Compound  Space group  Case  Functional  Remark  Yttrium-89 principal hyperfine coupling closest to zero [MHz]  ⁸⁹Y HFC principal value (middle in magnitude) [MHz]  ⁸⁹Y principal hyperfine coupling constant (largest in magnitude) [MHz]
alpha-Al2O3  R-3c  Mg on Al's site next to Y on Al's site, charge +2, spin 3/2, about C1 symmetry, nucleus: Y with 8 O at 2.07 to 3.00 Å, part of the defect, 3.05 Å from the atom with the most spin  HSE06  the isotropic part lacks core polarization  -5.17  -6.32  -9.70